Calculated properties

With BEEF-vdW, we obtain for a neutral native Ba interstitial in Ba4CaAl5Sn [P-6m2] (33-atom supercell) a density of states within about 0.4 eV of the Fermi level of 0.400 states/eV per atom. With HSE06, we obtain for Nb5AsTe2 [Cm] (dopants on nearby sites) a density of states within about 0.4 eV of the Fermi level of 0.549 states/eV per atom. With HSE06, we obtain for a Ga-for-Si substitution in YRh4Si2 [P4_2/mnm] (site fraction 1/8) a density of states within about 0.4 eV of the Fermi level of 0.436 states/eV per atom. With vdW-DF-cx, we obtain for Zr2Pt2Te3Se5 [Pm] a density of states within about 0.4 eV of the Fermi level of 0.214 states/eV per atom. With HSE06, we obtain for Sc2FeSi2 [C2/m] a density of states within about 0.4 eV of the Fermi level of 0.395 states/eV per atom. Calculations on Ti12Al6CN5 [P-31m] with LDA yield a density of states within about 0.4 eV of the Fermi level of 0.445 states/eV per atom. With rVV10, we obtain for a Re-for-Tc substitution in Ag2TcI6 [R-3] (site fraction 1/4) a density of states within about 0.4 eV of the Fermi level of 0.579 states/eV per atom, a spin polarisation near the Fermi level of -13.46 % and a largest spin moment on one atom of 2.121 μB. Calculations on Ti6V6Cr2Cu [Fmmm] with r²SCAN (remark: doubtful) yield a density of states within about 0.4 eV of the Fermi level of 1.166 states/eV per atom, a spin polarisation near the Fermi level of -20.36 % and a largest spin moment on one atom of 2.629 μB. With AM05, we obtain for MgSn2HgTe4 [P2/m] a density of states within about 0.4 eV of the Fermi level of 0.314 states/eV per atom. With r²SCAN, we obtain for BaCuZn2 [R-3m] a density of states within about 0.4 eV of the Fermi level of 0.604 states/eV per atom. With OFR2, we obtain for a Pt-for-Fe substitution (site 2 of 4) in MnFe4PdNi4 [P4mm] (with 25% platinum) a density of states within about 0.4 eV of the Fermi level of 0.914 states/eV per atom, a spin polarisation near the Fermi level of -40.47 % and a largest spin moment on one atom of 3.597 μB. With r²SCAN+SOC, we obtain for a neutral vacancy on the La sublattice in La2CuZnSi2 [P-6m2] (24-atom supercell) a density of states within about 0.4 eV of the Fermi level of 0.479 states/eV per atom. Calculations on Au5In6Sb4 [P1] with r²SCAN+D4 yield a density of states within about 0.4 eV of the Fermi level of 0.356 states/eV per atom. Calculations on a neutral native Te interstitial in Co2PtTe4 [Fd-3m] (28-atom supercell) with HSE06 yield a density of states within about 0.4 eV of the Fermi level of 0.253 states/eV per atom. With HSE06, we obtain for a neutral native O interstitial in Zr2O [P-31m] (27-atom supercell) a density of states within about 0.4 eV of the Fermi level of 0.273 states/eV per atom. Calculations on Zr2Ti2CuAg [Pm] with r²SCAN yield a density of states within about 0.4 eV of the Fermi level of 0.748 states/eV per atom and an energy of mixing from ZrTiAg and ZrTiCu in the I4mm structure of 23.73 meV/atom. Calculations on Ta2PdC [R-3m] with vdW-DF-cx yield a density of states within about 0.4 eV of the Fermi level of 0.553 states/eV per atom. With MS1, we obtain for La substituting for Y in YCuSi [P63/mmc] (1 in 8) a density of states within about 0.4 eV of the Fermi level of 0.445 states/eV per atom. Calculations on Pt3Pd4Au [C2/m] with HISS yield a density of states within about 0.4 eV of the Fermi level of 0.971 states/eV per atom. With r²SCAN, we obtain for Nb substituting for Mo in V2MoCr [Fm-3m] (1 in 8) a density of states within about 0.4 eV of the Fermi level of 1.036 states/eV per atom. With HSE06, we obtain for a neutral vacancy on the Sb sublattice (site 1 of 2) in ordered InAs0.4Sb0.6 [C2/m] (30-atom supercell) a density of states within about 0.4 eV of the Fermi level of 0.370 states/eV per atom. With r²SCAN, we obtain for a Pt-for-Rh substitution in Rh2In9 [P2_1/c] (site fraction 1/8) a density of states within about 0.4 eV of the Fermi level of 0.316 states/eV per atom. Calculations on a Sb-for-Se substitution (site 3 of 4) in Ti2WMoSe8 [Imm2] (site fraction 1/16) with TM yield a density of states within about 0.4 eV of the Fermi level of 0.341 states/eV per atom. With LDA, we obtain for YNi3AlB [P6/mmm] a density of states within about 0.4 eV of the Fermi level of 0.626 states/eV per atom.